DFT results

## wurtzite AlN, Li(Al), charge state -2
r2SCAN results
lithium–nitrogen distance for the 3 closest nitrogen neighbors: 2.02 Å
Li–N stretching force constant for the 3 nearest N neighbors: 2.0 eV/Å²
Li–N distance (4th nearest N atom): 2.06 Å
Li–N stretching force constant for the 4th nearest N atom: 1.3 eV/Å²